- zinc-blende Ge₀.₅Si₀.₅, Au on the Si site, ordered model, q = +1: DFT (PBEsol) (remark: rough, as its electronic state depends on the k-points; the force constants are rough) radial force constant k_r between Au and each of its 4 nearest Ge neighbours 5.6 eV/Å²